r²SCAN predicts that In2Al5P5N2 [R3m] has a D_calc of 3.463 g cm⁻³, a mean nearest-neighbor separation of 2.213 Å, a unit-cell edge length a of 3.740 Å, a unit-cell parameter c of 65.02 Å and an average N-site bond length (4 nearest neighbors) of 2.130 Å.